DFT results

| crystal | symmetry | functional | volume [Å³ per atom] |
|---|---|---|---|
| Ta3Hg | Pm-3n | SCAN | 17.8 |
| Cd3SSe2 | Immm | DFT-PBEsol | 21.4 |
| PtIn6 | P4/mmm | DFT (r2SCAN) | 24.5 |
| Hg4SeTe3 | P3m1 | vdW-DF2 | 39.4 |